Simulation summary

With r²SCAN, we obtain for beta-Ta3Ge an E_f of -0.33 eV per atom.